Computed values

## ordered In0.5Ga0.5P0.5Sb0.5 [P222_1, No. 17], cell parameters taken from InAlPSb
DFT-PBEsol results
shear modulus (Hill average): 29.85 GPa
Young's modulus (Hill average): 76.09 GPa
Poisson's ratio (Hill average): 0.275
longitudinal speed of sound in a polycrystal: 4.303 km/s
transverse speed of sound in a polycrystal: 2.398 km/s
elastic Debye temperature: 265.1 K

## Rb4AuH3 [Fmmm, No. 69]
SevenNet-0 (machine-learned potential) results
shear modulus (Hill average): 5.31 GPa
Young's modulus (Hill average): 13.42 GPa
Poisson's ratio (Hill average): 0.264
longitudinal speed of sound in a polycrystal: 2.234 km/s
transverse speed of sound in a polycrystal: 1.265 km/s
elastic Debye temperature: 129.4 K

## TiCo4Cu [F-43m]
EAM (force field) results
shear modulus (Hill average): 61.50 GPa
Young's modulus (Hill average): 162.5 GPa
elastic constant C11: 214.2 GPa
elastic constant C12: 119.9 GPa
elastic constant C44: 73.48 GPa
Poisson's ratio (Hill average): 0.321

## SiSb [R3m, No. 160]
r2SCAN+rVV10 results
shear modulus (Hill average): 21.73 GPa
Young's modulus (Hill average): 52.67 GPa
elastic constant C11: 112.3 GPa
elastic constant C12: 27.47 GPa
elastic constant C13: 10.89 GPa

## BaCu3Si [P4/nmm, No. 129]
SevenNet-0 (machine-learned potential) results
shear modulus (Hill average): 19.31 GPa
Young's modulus (Hill average): 51.72 GPa
elastic constant C11: 71.73 GPa
elastic constant C12: 41.86 GPa
elastic constant C13: 43.16 GPa
elastic constant C33: 85.58 GPa

## CsZn2I5 [C2, No. 5]
DFT (r2SCAN) results
shear modulus (Hill average): 4.31 GPa
Young's modulus (Hill average): 11.00 GPa
Poisson's ratio (Hill average): 0.275
longitudinal speed of sound in a polycrystal: 1.784 km/s
transverse speed of sound in a polycrystal: 0.994 km/s

## Rb3KCu2P2 [Pm]
PET-MAD-S 1.6+D3(BJ) (machine-learned potential) results
shear modulus (Hill average): 12.09 GPa
Young's modulus (Hill average): 31.35 GPa
Poisson's ratio (Hill average): 0.297
longitudinal speed of sound in a polycrystal: 3.384 km/s
transverse speed of sound in a polycrystal: 1.820 km/s
elastic Debye temperature: 200.3 K

## Cu2HgGeS2Te2 [C2, No. 5]
PET-OMat-S (machine-learned potential) results
shear modulus (Hill average): 22.92 GPa
Young's modulus (Hill average): 60.23 GPa
Poisson's ratio (Hill average): 0.314
longitudinal speed of sound in a polycrystal: 3.733 km/s
transverse speed of sound in a polycrystal: 1.945 km/s
elastic Debye temperature: 222.6 K